Computed values

r2SCAN meta-GGA gives AgSn5 (space group Cmmm) a plasma energy of 7.80 eV, a v_F,rms of 11.6 ×10⁵ m/s, a ρ_0 × λ of 9.98 ×10⁻¹⁶ Ω m², a lowest Drude plasma frequency of 5.53 eV, a max. plasma freq. of 9.13 eV and a resistivity × MFP along the best axis of 7.52 ×10⁻¹⁶ Ω m². r²SCAN+rVV10 gives Pb(AsF₆)F (space group #2) a m_h* (5° from a*) of 3.2 m0 and a m_h* at 2° from [011] of 4.5 m0. r2SCAN meta-GGA predicts that AgAu2Zn8 (space group Immm) has an Au–Zn nearest-neighbor distance of 2.66 Å and an Ag–Zn nearest-neighbor distance of 2.69 Å. HSE06 hybrid DFT predicts that Ba₂ZnIrO₆ (space group #225) has a calculated direct band gap of 1.91 eV. r2SCAN meta-GGA predicts that Sr₂HfNbO₆ (space group #123) has an atomic volume of 13.6 Å³ per atom. HSE06 hybrid DFT gives LaHf4N6 (space group Cmcm) a calculated band gap of 0.00 eV. r2SCAN meta-GGA gives K3HgF6 (space group P21/c) a b-axis hole effective mass of 4.7 m0 and an effective hole mass parallel to a of 5.9 m0. r2SCAN meta-GGA gives Ca₂Pd₄AgSb₃ (space group #115) a plasma energy of 4.11 eV, a v_F,rms of 5.62 ×10⁵ m/s, a ρ_0 × λ of 17.1 ×10⁻¹⁶ Ω m², a lowest Drude plasma frequency of 3.18 eV, a max. plasma freq. of 4.51 eV and a resistivity × MFP along the best axis of 14.7 ×10⁻¹⁶ Ω m².